DFT results

MgCd2S2Te (No. 156), at 3 GPa / DFT-HSE06 / theoretical band gap 1.0 eV
ZrTiAg (No. 107) / DFT (LDA) / theoretical band gap 0.0 eV
SbAsSSe2 (No. 12) / SCAN0 / theoretical band gap 0.9 eV
PbSnS2 (No. 123) / DFT-r2SCAN / theoretical band gap 0.0 eV; vs observed: PbSnS2 (Pnma): optical gap 1.05 eV
Ba3Al4O9 (No. 166) / GW (G₀W₀@HSE06) / theoretical band gap 6.3 eV
ZrTiNb2N2 (No. 6), on the lattice of ZrTiMo2N2 / WC / theoretical band gap 0.0 eV
sodium ozonide (No. 4) / r2SCAN+rVV10 / theoretical band gap 0.0 eV
ZrHfNbN3 (No. 156), -2.25% biaxial strain in the (0001) plane / HSE03 / theoretical band gap 0.0 eV
HgZn3Se3Te (P3m1) / DFT-HSE06 / theoretical band gap 0.2 eV
Ag8SF6 (No. 148) / DFT-HSE06 / theoretical band gap 1.1 eV
SnZrCl6 (No. 148) / DFT-PBEsol / theoretical band gap 2.1 eV
PdAu2Zn (No. 119) / HSEsol / theoretical band gap 0.0 eV
Si2GeSn (P3m1), -2% biaxial strain in the (10-10) plane / HISS+SOC / theoretical band gap 0.0 eV
Mg2BeP2 (P3m1) / DFT-HSE06 / theoretical band gap 1.5 eV
AlBNAs (R3m) / DFT-HSE06 / theoretical band gap 1.0 eV
BaAu2B2 (No. 139), on the lattice of BaRh2B2 / DFT-PBEsol / theoretical band gap 0.0 eV
Ca2CrMoO8 (No. 119) / DFT-HSE06 / theoretical band gap 4.1 eV
Cu2SnSiP4 (I-4) / DFT-HSE06 / theoretical band gap 0.0 eV
SrSbNO2 (No. 46) / GW (G₀W₀@r2SCAN) / theoretical band gap 1.2 eV
WCu2 (I4/mmm) / BEEF-vdW / theoretical band gap 0.0 eV
Al4BP5 (No. 160) / evGW0@PBEsol / theoretical band gap 2.0 eV
Sr2SnBi2 (Cmc21) / DFT-r2SCAN / theoretical band gap 0.2 eV
Ba2AuP (No. 225), +0.75% biaxial strain in the (111) plane / DFT (LDA) / theoretical band gap 0.5 eV
Sr2Bi2O7 (No. 74), +1% biaxial strain in the (010) plane / TASK / theoretical band gap 1.4 eV